## 1T-HfS2 [P-3m1], interstitial Ar, in the growth that favours it most, with chemical potentials relative to the elements of 0 eV for Ar
r2SCAN+rVV10 with HSE06 band edges results
remark: a lower state may be missing; not converged with the cell's size; not checked against measurements
formation energy with Fermi level at valence band top (charge +2): 2.31 eV
formation energy with Fermi level at valence band top (charge 0): 2.91 eV
formation energy with Fermi level in mid gap: 2.91 eV